Calculations on Al2BP2As in P3m1 (+0.5% biaxial strain in the (0001) plane) with PET-MAD-S 1.6+D3(BJ) (machine-learned potential) yield an energy relative to the unstrained cell of 0.584 meV/atom and a mean in-plane stress, positive in tension of 1.020 GPa.
With PBEsol, we obtain for In3GaAl2P2As4 in P1 (remark: doubtful) a mean electronic relative permittivity of 11.69 and a long-wavelength refractive index (mean over directions) of 3.419.
Calculations on BeZn4S4Te in R3m (-3.6% strain along the [11-20] axis, no transverse cell relaxation) with HSE06 (remark: without LO-TO splitting) yield a highest zone-center phonon of 613 cm⁻¹.
Calculations on Ag3BiTe4 in C2/m with HSE06 yield a density of states within about 0.2 eV of the Fermi level of 0.281 states/eV per atom.
Calculations on YPt3B in P4mm with PBEsol yield a resistivity times mean free path, ρλ (in the basal plane) of 24.52 10⁻¹⁶ Ω m², a resistivity times mean free path, ρλ (along c) of 19.14 10⁻¹⁶ Ω m², a Poisson's ratio (Hill average) of 0.359, a longitudinal speed of sound in a polycrystal of 4.428 km/s, a transverse speed of sound in a polycrystal of 2.078 km/s and an elastic Debye temperature of 279.3 K.
Calculations on V2SSe2Te in P3m1 with TM yield a magnetic moment of 0.37 μB per atom.
With LDA, we obtain for Ba2SeH2 in P-3m1 a formation energy of -1.19 eV per atom.
With r2SCAN+D3(BJ), we obtain for CsK3H4 in I4/mmm (biaxially strained by +2.4% in the (001) plane) a lowest optical phonon at the zone centre (negative if imaginary) of 54.53 cm⁻¹, a mean electronic relative permittivity of 2.660, a long-wavelength refractive index (mean over directions) of 1.631 and a birefringence (extraordinary less ordinary index) of -0.010.